Simulation summary

HfZr2TiO8 (space group C222), +2% biaxial strain in the (001) plane by DFT-PBEsol => ΔE vs. the undeformed cell 5.729 meV per atom, avg. in-plane stress (+ = tension) 3.607 GPa
LaSr2NbO6 (space group #123) by SevenNet-0 (machine-learned potential) (remark: without LO-TO splitting) => ω_max(Γ) 744 1/cm